## fluorinated monoclinic HfO2(-111), with 18.3 F per nm², after adding 3.1 HF per nm², one impact of a neutral 25 eV Ar atom, incident along the normal, on a line that passes 1.60 Å from F 2.5 Å below the top and 0.76 Å from F 3.6 Å below the top, slab at 0 K, depths below the host's highest atom, negative above it
r2SCAN molecular dynamics results
remark: one trajectory, not a mean
distance from the projectile to its nearest atom (at 364.4 fs): 3.93 Å